First-principles data

Within PBEsol, WMoRh2 (space group Pmmm) is found to have a volume of 14.3 Å³/atom.
In2GaAlSb2P2 (space group P1) was studied in HSE06, where its calculated smallest direct gap equals 1.322 eV.
Ga5P3Sb2 (space group R3m) was studied in r2SCAN (remark: without LO-TO splitting), where its highest zone-center phonon frequency equals 365 cm-1.
Within PBEsol+D3, K2NaLiZn2Te4 (space group C222) is found to have a hole mass (harmonic mean over directions) of 0.537 m_e.
Within PBEsol, MnRe3Ga4Si4 (space group I4mm) is found to have a lowest optical phonon at the zone centre (negative if imaginary) of 106.2 cm⁻¹.
AlPOTe2Se (space group P1) was studied in r2SCAN, where its hole mass (harmonic mean over directions) equals 1.129 m_e, its highest zone-centre vibration of the computed cell equals 946.3 cm⁻¹ and its energy of mixing from AlPOSe3 and AlPOTe3 in the P1 structure equals 5.191 meV/atom.
Within DD-RSH-CAM, RbLiGeF6 (space group P312) is found to have a calculated smallest direct gap of 14.05 eV.
Ga4PAs2Sb (space group P-42m) was studied in HSE06, where its mean electron effective mass equals 0.08 m_e.
Al2Se2S (space group Cm) was studied in PBEsol+D3 (remark: doubtful), where its mean electron effective mass equals 0.38 m_e.
Y3Si2 (space group P4/mbm) was studied in HSE06, where its volume equals 23.8 Å³/atom.
PdSnSe4 (space group C2/m) was studied in rev-vdW-DF2, where its lowest optical phonon at the zone centre (negative if imaginary) equals 77.31 cm⁻¹.
Within PET-OMat-S (machine-learned potential), Y2TiNbSi2 (space group P-4m2) is found to have a shear modulus (Hill average) of 41.06 GPa, a Young's modulus (Hill average) of 106.8 GPa, an elastic constant C11 of 123.3 GPa, an elastic constant C12 of 96.53 GPa, an elastic constant C13 of 55.93 GPa and an elastic constant C33 of 141.9 GPa.